wurtzite AlN, vacancy–gallium complex (VAl–GaAl), charge -2, spin 1/2, about Cs symmetry, nucleus: Al with 4 N at 1.80 to 1.93 Å, 3.8 Å from the atom with the most spin, mean of 2 alike
functional: DD-PBE0 on HSE06 geometries
quadrupole coupling eQVzz/h of ²⁷Al: -8.87 MHz
net spin on the atom (in its Voronoi cell): 0.000 electrons

α-Al2O3 in R-3c, vacancy–gallium complex (VO–GaAl), charge -1, spin 1/2, about C1 symmetry, nucleus: Al with 5 O at 1.87 to 2.02 Å, 2.59 Å from the atom with the most spin
functional: PBEsol on HSE06 geometries
quadrupole coupling eQVzz/h of ²⁷Al: -6.71 MHz
net spin on the atom (in its Voronoi cell): 0.222 electrons